Calculated properties

r2SCAN with semicore states predicts that a Zn atom (bonded to 5 O at 1.92 to 2.35 Å) in amorphous InGaZnO4 of low density (5.53 g/cm³) (defect-free, quenched sample 3) (remark: such values missed their lab check; a learned potential made the glass) has a ⁶⁷Zn quadrupolar coupling constant C_Q of 15.7 MHz.